Simulation summary

Calculations on Ag2Zn3O4 (P3m1) with DFT-r2SCAN yield an average volume per atom of 13.2 Å³ per atom.

With DFT-r2SCAN, we obtain for the (211) surface of SrAg2O2 (I41/amd) a surface energy γ of 0.82 J m-2.

With DFT-r2SCAN, we obtain for U3N5 (C2/c) a formation energy per atom of -1.65 eV/atom.

Calculations on the TaFe3(221) surface (Cmcm) with DFT-r2SCAN yield a surface energy γ of 2.61 J m-2.

Calculations on Ba2Sm2Fe4O11 (P4/mmm) with DFT-r2SCAN yield a spin polarisation of the current along its most favourable direction of 0.00 %, a maximum altermagnetic spin splitting of 0.00 eV, a mean altermagnetic spin-splitting energy ⟨ΔE⟩ of 0.000 eV and an energy gain of the most stable altermagnetic configuration over the lowest non-altermagnetic one of -162.9 meV per magnetic atom.

With DFT-PBEsol, we obtain for Y7Zn2H10 (I4/mmm) a volumetric mass density of 4.89 g/cc, an E_hull (compound itself excluded from the hull) of 3 meV/atom and a DOS(EF) of 0.32 per eV per atom.

With r²SCAN+rVV10, we obtain for TbInZrS5 (Pnma) a volumetric mass density of 4.98 g/cc and an E_hull (compound itself excluded from the hull) of 71 meV/atom.

Calculations on Ge2Si3Se5 (Immm) with r²SCAN+rVV10 yield a formation energy per atom of -0.10 eV/atom.

With DFT-r2SCAN, we obtain for WC-type NbN a volumetric mass density of 8.17 g/cc, a cohesive energy of 6.94 eV/atom and a DOS(EF) of 0.083 per eV per atom. In experiments on NbN (phase not stated), the density is 8.4 g/cm³ (298 K) and the cohesive energy is 7.51 eV per atom.

Calculations on ScGaSb2 (Cmcm) with r²SCAN+rVV10 yield a volumetric mass density of 6.12 g/cc, an E_hull (compound itself excluded from the hull) of 168 meV/atom, a cohesive energy of 3.71 eV/atom and a DOS(EF) of 0.27 per eV per atom.

With r²SCAN+U, we obtain for α-Sr2VO4 (I4/mmm) a magnetic moment per atom of 0.00 μ_B/atom.

With r²SCAN+rVV10, we obtain for Ni3GaP3 (Amm2) a formation energy per atom of -0.38 eV/atom.

Calculations on WSeF2 (P4/mbm) with r²SCAN+U+rVV10 yield a largest atom-resolved magnetic moment of 1.20 μ_B, a Js of 0.00 T, an absolute DOS spin polarization at EF of 0.00 % and a ferromagnetic stabilization energy relative to the lowest competing magnetic order of -29 meV per magnetic atom.

Calculations on ZrPS4Cl (P-1) with r²SCAN+rVV10 yield a formation energy per atom of -1.08 eV/atom.

Calculations on HfMo2Mn (R-3m) with DFT-r2SCAN yield a magnetic moment per atom of 0.00 μ_B/atom.

With r²SCAN+U, we obtain for CuNiCoFeO4 (Pm) a formation energy per atom of -1.23 eV/atom.